Computed values

Task: estimate the r2SCAN shifted to the HSE06 gap result for zinc metagermanate (ZnGeO3) (No. 51).
Answer: static refractive index n(0) 1.83, ε∞ 3.33, real part of the complex refractive index at 589 nm 1.86, long-wavelength Δn 0.060, double refraction for 589 nm light 0.063 and Abbe number (νd) 37

Q: What does r2SCAN meta-GGA give for Lu2ReC2 (No. 62)?
A: The average QTAIM atomic volume of Lu is 13.8 Å^3, the average QTAIM atomic volume of Re is 21.7 Å^3 and the average QTAIM atomic volume of C is 13.7 Å^3.